* orthorhombic Na2CdSiSeS3 [Cmc21, No. 36]: PET-OMat-S (machine-learned potential) ΔHf -0.9 eV atom⁻¹
* tetragonal V5CoPb2 [P-4m2, No. 115]: DFT-PBEsol ΔHf 0.2 eV atom⁻¹
* monoclinic UCo2Ni2In [Pm, No. 6]: DFT-PBEsol ΔHf -0.2 eV atom⁻¹
* TiSn2S5Se [Cm]: DFT (LDA) (remark: doubtful: it includes the strain energy of another functional's geometry) ΔHf -0.8 eV atom⁻¹
* tetragonal Nb4Ru3PtSi8 [I-42m, No. 121]: DFT-r2SCAN ΔHf -0.4 eV atom⁻¹
* tetragonal ordered Ta0.8Nb0.2Mo [P4/mmm, No. 123]: SevenNet-l3i5 (machine-learned potential) ΔHf -0.2 eV atom⁻¹
* monoclinic AuOF [C2/m, No. 12]: DFT (LDA) (remark: doubtful: it includes the strain energy of another functional's geometry) ΔHf -0.4 eV atom⁻¹
* 1T''-VTe2 [C2/m]: DFT-HSE06 (remark: doubtful: it includes the strain energy of another functional's geometry) ΔHf -0.4 eV atom⁻¹
* tetragonal Hf2ZnAl [P4/mmm, No. 123]: MACE-MPA-0 (machine-learned potential) ΔHf -0.3 eV atom⁻¹
* trigonal Ta3Cr7FeAl [P3m1, No. 156]: AM05 (remark: doubtful: it includes the strain energy of another functional's geometry) ΔHf -0.1 eV atom⁻¹
* monoclinic Ru2Pt2Ni5 [C2/m, No. 12]: DFT-PBEsol ΔHf 0.1 eV atom⁻¹
* tetragonal Cd5Cu [P4/mmm, No. 123]: WC (remark: doubtful: it includes the strain energy of another functional's geometry) ΔHf 0.1 eV atom⁻¹
* orthorhombic BaPbAl4Se4Te4 [C222, No. 21]: PET-MAD-S 1.6 (machine-learned potential) ΔHf -1.0 eV atom⁻¹
* monoclinic WSn2S6 [C2/m, No. 12]: rev-vdW-DF2 ΔHf -0.5 eV atom⁻¹
* CuAu2Sn4 [R-3m]: DFT-PBEsol ΔHf -0.1 eV atom⁻¹
* C12H12Cl4CuN2 [P-1]: HSE06+D3(BJ) (remark: doubtful: it includes the strain energy of another functional's geometry) ΔHf -0.2 eV atom⁻¹